With HISS, we obtain for N_O near the a-HfO2/a-InGaZn4O7 interface (4.0 Å into the amorphous InGaZn4O7 from interface 2, at a site bonded to 1 Ga + 2 Zn) (remark: one site in one model; a metastable level in HSE06; the same calculation in HSE06 missed its lab check) an ε(+1/0) − E_VBM, a-InGaZn4O7 of 2.20 eV.